| crystal | space group | system | functional | remark | result |
|---|---|---|---|---|---|
| Tl2RuCl2Br4 | C2/m | (001) surface, 5.8 Å film | HSE | doubtful: this k-mesh is coarse for a metal | ionization potential 6.94 eV |
| Sr5N2SeS | No. 8 | - | HSE | - | calculated E_gap 1.59 eV |
| TaNb12Sb3 | No. 47 | - | GGA-PBEsol | doubtful: the average over energy may be far from the value at the Fermi level itself, and can even change the other way | density of states N(E) averaged over approximately E_F ± 0.4 eV 0.749 states/eV per atom |
| Mg6CrNiO8 | No. 123 | neutral V_Mg (site 1 of 3), 32-atom cell | HSE | - | total spin magnetic moment of the cell 10 μ_B; maximum site-projected spin moment 2.642 μ_B |
| ordered CaRhSn0.25Si0.5Ge0.25N | No. 6 | - | HSE | - | density of states N(E) averaged over approximately E_F ± 0.4 eV 0.145 states/eV per atom; mixing energy relative to Ca2Rh2SiGeN2 and Ca2Rh2SnSiN2 in the P21/m structure 3.824 meV per atom |
| BaMnPtO6 | No. 149 | - | r2SCAN+rVV10 | - | volume per atom 14.2 A^3/atom |
| V2Al3 | No. 12 | Ge_Al (14-fold site), 5.56% Ge | optPBE-vdW | doubtful: the average over energy may be far from the value at the Fermi level itself, and can even change the other way | density of states N(E) averaged over approximately E_F ± 0.4 eV 0.505 states/eV per atom |
| ordered HfTa0.5Nb1.5C3 | No. 164 | neutral Ta_Hf, 36-atom cell | HSE | - | density of states N(E) averaged over approximately E_F ± 0.4 eV 0.264 states/eV per atom |
| Ba2MgAu | - | (110)-cut slab, about 8 Å thick (on the ordered crystal's own axes), with Ag for the outermost Au | LDA | - | workfunction 2.71 eV |
| MnAl | No. 221 | W_Al, 25% W | WC | - | density of states N(E) averaged over approximately E_F ± 0.4 eV 0.800 states/eV per atom; spin polarisation of the electronic states near the Fermi level -77.48 %; total spin magnetic moment of the cell 4.993 μ_B; maximum site-projected spin moment 1.295 μ_B |
| Ca3SnSe4(110) | No. 123 | 8.8 Å film | HSE | - | calculated smallest valence-to-conduction band gap at the same k-point 1.380 eV |
| RhPt2Ni2Al5 | - | (110)-cut slab, about 8 Å thick (on the ordered crystal's own axes) | GGA-PBEsol | - | density of states N(E) averaged over approximately E_F ± 0.2 eV 0.416 states/eV per atom |